{"formula": "ZnInGaO4", "sg": "R3m", "case": "vacancy on O's site, ordered model, (1 Zn + 3 In)-coordinated O site, charge +2, no free-carrier scattering, 1e20 defects/cm³, averaged over directions", "xc": "HSE06 (partly with r2SCAN force constants) + T-matrix and Boltzmann transport", "remark": "the same calculation in r2SCAN missed its lab check on dopants that give free carriers; the defect's scattering is probably a little low; the real, disordered material conducts heat much less well; probably a little high, from the phonon mesh; a lower structure may have been missed; this charge state may not be the stable one", "phonon thermal conductivity degradation (T = 300 K) [%]": 19, "additional thermal resistivity at 300 K [m K/kW]": 9.0}
{"formula": "elementary step HCOOH* → COOH* + H* on CO-covered Ru(0001) with 9.8 preadsorbed CO per nm²", "case": "1.02 nm² cell", "xc": "RPBE//rev-vdW-DF2", "remark": "not checked against measurements", "reaction energy relative to isolated adsorbed species, without coadsorbate interactions [eV]": 0.31}
{"formula": "YAgPb", "sg": "P-62m", "case": "r2SCAN structure", "xc": "HSE06", "mean Fermi velocity v_F [×10⁵ m/s]": 4.10}
{"formula": "adsorbed SiBr4 on bare W(110)", "case": "coverage 0.88 per nm², reacted: split into SiBr (on W) and 3 × Br (on W), 3 Br-Si bonds opened", "xc": "r2SCAN+rVV10", "nonlocal dispersion component of E_ads [eV]": -0.89}